DFT results

GGA-PBEsol run on RhAuPb4 (I422) finished: D(E) averaged from about 0.2 eV below to about 0.2 eV above E_F = 0.517 states/eV per atom